DFT results

At the PBEsol level, the (100) face of NbVB (space group #139) (film thickness 4.9 Å) shows a surface energy of 3.50 J m⁻².